Computed values

We ran rev-vdW-DF2 on cyclo[C(C(C)(CH3))CCC(CH)CHCH] adsorbed on Ru(0001) and found that its q_ads (Bader) is -1.30 e, its adsorption-induced work function change at a coverage of one adsorbate per 1.59 nm² is -0.54 eV and its harmonic ν_max of the adsorbate is 3081 cm-1.
When NH2 on α-cristobalite SiO2 (101) with 4.9 F per square nanometre (molecularly adsorbed at 0.61 per nm²) is calculated with r²SCAN+rVV10, the adsorbate net charge from Bader analysis is 0.01 e, the adsorption-induced vacuum level shift is -0.31 eV and the absolute Hirshfeld spin moment of the adsorbate is 0.97 μ_B.
We ran rev-vdW-DF2 on Mo(C6H6) on Mo(110) with 4.5 preadsorbed CN per nm² (periodic surface cell of 1.12 square nanometres) (remark: the layer rearranges into a higher form than its reference, and a lower one may exist) and found that its q_ads (Bader) is 0.79 e, its ΔΦ_ads is -1.24 eV and its harmonic ν_max of the adsorbate is 3119 cm-1.
When H2/RuAl(110), clean surface (molecularly adsorbed at 1.00 per nm²) is calculated with r²SCAN+rVV10 (remark: partly dissociated, with a bond stretched by over 18%), the adsorbate net charge from Bader analysis is -0.09 e and the change in work function on adsorption (ΔΦ) is -0.12 eV.
We ran r²SCAN+rVV10 on SiMe3(NMe2) adsorbed on hydroxylated monoclinic HfO2(001), with 7.6 bridging OH per nm² (molecularly adsorbed at 0.95 per nm²) and found that its adsorbate net charge from Bader analysis is 0.08 e and its adsorption-induced vacuum level shift is -0.73 eV.
We ran r²SCAN+rVV10 on SO2 on the 2×1 Si(100) surface, each dimer half OH- and half H-terminated, with the OH ends all on one side of the row (molecularly adsorbed at 0.85 per nm²) (remark: at best metastable, as a reacted form is lower in r2SCAN+rVV10) and found that its adsorbate net charge from Bader analysis is -0.11 e and its adsorption-induced vacuum level shift is 0.06 eV.
When CH3C(O)CHCHCHCH/Rh(111) is calculated with rev-vdW-DF2, the q_ads (Bader) is -0.60 e, the adsorption-induced work function change at a coverage of one adsorbate per 1.01 nm² is -0.97 eV and the harmonic ν_max of the adsorbate is 3031 cm-1.
We ran r²SCAN+rVV10 on WCl5/a-Al2O3 with 7.2 surface OH groups per nm² (molecularly adsorbed at 0.90 per nm²) (remark: one small patch, and a learned potential made the glass; the surface is metastable, as it has a lower form) and found that its adsorbate net charge from Bader analysis is -0.17 e, its adsorption-induced vacuum level shift is 0.79 eV and its absolute Hirshfeld spin moment of the adsorbate is 0.99 μ_B.
When adsorbed Pt(CO) on the Si-terminated (011) facet of PtSi (axes chosen so that b < a < c) is calculated with rev-vdW-DF2, the q_ads (Bader) is -0.57 e, the adsorption-induced work function change at a coverage of one adsorbate per 1.58 nm² is 0.12 eV and the harmonic ν_max of the adsorbate is 2024 cm-1.
When adsorbed SiCH3 on the Mo–Si-terminated t-MoSi2(110) surface (t = tetragonal) is calculated with rev-vdW-DF2, the q_ads (Bader) is -0.16 e, the adsorption-induced work function change at a coverage of one adsorbate per 1.25 nm² is -0.25 eV and the harmonic ν_max of the adsorbate is 3034 cm-1.
When CHNC/Ir(111) is calculated with rev-vdW-DF2, the q_ads (Bader) is -0.36 e, the adsorption-induced work function change at a coverage of one adsorbate per 1.03 nm² is -0.04 eV and the harmonic ν_max of the adsorbate is 3033 cm-1.
When tricarbonyl(1,3-cyclohexadiene)ruthenium adsorbed on TiN(111), with a full layer of NH in the places of the next N (molecularly adsorbed at 1.08 per nm²) is calculated with r²SCAN+rVV10 (remark: an idealized termination), the adsorbate net charge from Bader analysis is -0.02 e and the change in work function on adsorption (ΔΦ) is 0.26 eV.
When CoCp(CO)2 adsorbed on bare monoclinic ZrO2(-111) (molecularly adsorbed at 0.75 per nm²) is calculated with r²SCAN+rVV10, the adsorbate net charge from Bader analysis is -0.10 e and the adsorption-induced vacuum level shift is -0.19 eV.
We ran rev-vdW-DF2 on Ir(acac)2 adsorbed on Al/Ir-terminated IrAl(110) (acac: acetylacetonate) and found that its q_ads (Bader) is -2.00 e, its adsorption-induced work function change at a coverage of one adsorbate per 1.79 nm² is -0.74 eV and its harmonic ν_max of the adsorbate is 3052 cm-1.
We ran r²SCAN+rVV10 on SiMeCl3 adsorbed on bare Cu(111) (molecularly adsorbed at 1.14 per nm²) (remark: at best metastable, as a reacted form is lower in r2SCAN+rVV10) and found that its adsorbate net charge from Bader analysis is -0.03 e and its change in work function on adsorption (ΔΦ) is -0.47 eV.
We ran rev-vdW-DF2 on CH3O* on Co/Si-terminated CoSi2(110) and found that its q_ads (Bader) is -0.88 e, its adsorption-induced work function change at a coverage of one adsorbate per 1.21 nm² is -0.54 eV and its harmonic ν_max of the adsorbate is 3051 cm-1.